| Crystal | System | Functional | As–Ge distance for the bond formed in the reaction, in the product [angstrom] | H–Ge distance for the bond formed in the reaction, in the product [angstrom] |
|---|---|---|---|---|
| clean germanium (111) surface with a 2×2 array of adatoms | reaction AsH2C(CH3)3(g) → AsHC(CH3)3* + H* (dissociative adsorption; AsHC(CH3)3 goes to the Ge rest atom and H to the Ge adatom) at an adatom and the nearest rest atom (bare Ge and bare Ge), 1.66 nm² surface cell | r2SCAN+rVV10 | 2.45 | 1.55 |